Calculated properties

GB diffusion of Zr in bcc Mo (along the Σ5(310)[001] STGB) by DFT (PBEsol) (remark: the same calculation in r2SCAN missed its lab check; may depend on the cell's width) -> migration barrier of the Zr interstitial or interstitialcy (along [001]) 0.89 eV, migration barrier of the Zr interstitial or interstitialcy (along [1-30]) 2.64 eV